## NiAu3In [I4mm], +1% (100) biaxial strain
DFT-PBEsol results
electronic density of states near the Fermi level (within about 0.2 eV): 0.523 states/eV per atom
strain energy E_s: 0.131 meV/atom
mean in-plane stress σ_∥ (positive = tensile): 0.240 GPa

## CaZn2O3 [I-4m2]
rigid-ion Morse (force field) results
G_VRH: 9.50 GPa
isotropic Young's modulus in the Voigt–Reuss–Hill (VRH) scheme: 27.76 GPa
elastic stiffness coefficient c11: 169.8 GPa
elastic stiffness coefficient c12: 71.58 GPa
elastic stiffness coefficient c13: 115.5 GPa
elastic stiffness coefficient c33: 135.2 GPa